revPBE gives the (100) surface of Cu2NCl (space group C2) (9.5 Å film) (remark: doubtful: it includes the strain energy of another functional's geometry) a surface energy of 0.47 J/m2.

PBE gives the (110) face of hafnium tantalum carbide (Hf₂Ta₃C₅) (space group I4/mmm, tetragonal) (9.1 Å film) a surface energy of 1.49 J/m2.

PBEsol predicts that a (001)-oriented ordered In₀.₅Ga₀.₅Bi surface (space group P4̄m2, tetragonal) (4.8 Å film) has a surface energy of 0.32 J/m2.

Measurements on Sn (I41/amd) find a mean surface energy of 0.685 J/m² (at the melting point). PBE predicts that the (110) face of white tin (Sn) (8.2 Å film) (remark: doubtful: it includes the strain energy of another functional's geometry) has a surface energy of 0.47 J/m2.

LDA predicts that a (100)-oriented ordered Ge₀.₅Si₀.₅O₂ surface (space group P4̄2₁m, tetragonal) (6.5 Å film) (remark: doubtful: it includes the strain energy of another functional's geometry) has a surface energy of 1.60 J/m2.

PET-MAD-S 1.6 (machine-learned potential) predicts that the (110) surface of zinc-blende AlP (space group F-43m) (11.7 Å film) has a surface energy of 0.99 J/m2.

PET-MAD-S 1.6 (machine-learned potential) gives a (001)-oriented B20 NiSi surface (6.7 Å film) a surface energy of 0.99 J/m2.

PET-OMat-S (machine-learned potential) predicts that the (010) face of titanium silicide (TiSi) (space group Cmmm, orthorhombic) (8.4 Å film) has a surface energy of 1.03 J/m2.

PBE gives a (110)-oriented antifluorite Na₂Se surface (19.3 Å film) a surface energy of 0.34 J/m2.

PET-OMat-S (machine-learned potential) gives the (100) surface of ZrTiSi2 (space group Pmn21) (5.6 Å film) a surface energy of 1.79 J/m2.

PBEsol gives a (001)-oriented rocksalt CaSe surface (space group Fm3̄m, cubic) (11.8 Å film) a surface energy of 0.43 J/m2.

PBE predicts that a (111)-oriented L12 Al₃Hf surface (space group Pm3̄m, cubic) (11.7 Å film) (remark: doubtful: it includes the strain energy of another functional's geometry) has a surface energy of 0.94 J/m2.

SevenNet-l3i5 (machine-learned potential) gives a (0001)-oriented ilmenite-type MgO₃Sn surface (4.7 Å film) a surface energy of 0.81 J/m2.

LDA predicts that a (112̄0)-oriented intermetallic HfGa surface (space group P6̄m2, hexagonal) (9.4 Å film) (remark: doubtful: it includes the strain energy of another functional's geometry) has a surface energy of 1.51 J/m2.

PBE predicts that a (100)-oriented orthorhombic IrSi surface (11.1 Å film) (remark: doubtful: it includes the strain energy of another functional's geometry) has a surface energy of 2.60 J/m2.

PBE predicts that the (010) face of clinosafflorite (As₂Co) (11.6 Å film) (remark: doubtful: it includes the strain energy of another functional's geometry) has a surface energy of 1.24 J/m2.

vdW-DF-cx gives the (100) face of titanium vanadium oxide (TiVO₄) (space group P4̄2₁m, tetragonal) (6.8 Å film) (remark: doubtful: it includes the strain energy of another functional's geometry) a surface energy of 1.11 J/m2.

LDA gives the (001) face of scandium aluminum nitride (Sc₂AlN₃) (space group I4/mmm, tetragonal) (6.5 Å film) (remark: doubtful: it includes the strain energy of another functional's geometry) a surface energy of 1.26 J/m2.

MACE-MPA-0+D3(BJ) (machine-learned potential) gives the (100) surface of Mg2Zn3O5 (space group C2/m) (13.6 Å film) a surface energy of 1.38 J/m2.

PBE gives the (11-20) surface of TiNbAlC (space group P-6m2) (7.7 Å film) a surface energy of 2.55 J/m2.

PBE predicts that a (112̄0)-oriented ordered Ga₀.₅Al₀.₅As surface (space group P3m1, trigonal) (4.0 Å film) (remark: doubtful: it includes the strain energy of another functional's geometry) has a surface energy of 0.48 J/m2.

PBEsol predicts that the (100) surface of Au3In (space group Pmmn) (9.4 Å film) has a surface energy of 0.85 J/m2.

PBE predicts that the (010) face of modderite (AsCo) (3.5 Å film) has a surface energy of 0.59 J/m2.

PBE predicts that the (001) face of niobium vanadium silicide (NbV₂Si₆) (space group C222, orthorhombic) (12.9 Å film) has a surface energy of 2.18 J/m2.

LDA predicts that the (010) surface of Al2B3P5 (space group Cm) (3.4 Å film) (remark: doubtful: it includes the strain energy of another functional's geometry) has a surface energy of 0.97 J/m2.

PBE gives the (10-10) surface of ZrN (space group P63/mmc) (5.5 Å film) (remark: doubtful: it includes the strain energy of another functional's geometry) a surface energy of 2.22 J/m2.

PBE gives a (111)-oriented L12 In₃Y surface (10.5 Å film) (remark: doubtful: it includes the strain energy of another functional's geometry) a surface energy of 0.61 J/m2.

r²SCAN predicts that the (11-20) surface of CoCuSn2 (space group P-3m1) (8.0 Å film) (remark: doubtful: it includes the strain energy of another functional's geometry) has a surface energy of 1.28 J/m2.

r²SCAN gives the (101̄0) face of sodium barium phosphide (NaBaP) (space group P6̄2m, hexagonal) (6.8 Å film) a surface energy of 0.66 J/m2.

r²SCAN gives the (001) face of zinc arsenide (ZnAs) (space group Pbca, orthorhombic) (7.6 Å film) (remark: doubtful: it includes the strain energy of another functional's geometry) a surface energy of 0.49 J/m2.

PBE gives the (10-10) surface of Al6SbP2As3 (space group P31m) (18.1 Å film) (remark: doubtful: it includes the strain energy of another functional's geometry) a surface energy of 0.72 J/m2.

PET-OMAD-S+D3(BJ) (machine-learned potential) predicts that a (001)-oriented α-Si₂Sr surface (4.9 Å film) has a surface energy of 1.15 J/m2.